At the r²SCAN with a full core hole level, an O atom (neighbours Zn at 1.98 Å (which has 4 O), Zn at 1.99 Å (5 O), In at 2.04 Å (4 O), Zn at 2.18 Å (4 O); 3.21 Å from the defect) at an O vacancy (charge +2; the missing O was bonded to 2 In and 1 Ga; nearest metals Ga at 1.9 Å, In at 2.4 Å, In at 2.6 Å, Ga at 3.5 Å and Ga at 3.5 Å) in amorphous phase of InGaZnO₄ (270 K/ps quench) (broadening of 1 eV, energy axis shifted so the ZnO peak matches experiment) (remark: such values missed their lab check; a learned potential made the glass) shows a peak energy of the O K-edge absorption (5th of 5 peaks) of 544.5 eV.